Task: estimate the DFT (r2SCAN) result for Ir2ZrAl [I4/mmm].
Answer: main component Vzz of the EFG tensor at Ir 10.0 ×10²¹ V/m², Ir quadrupolar asymmetry parameter ηQ 0.00, magnitude of the Ir quadrupole coupling constant 197 MHz and frequency of the uppermost Ir NQR line 98.6 MHz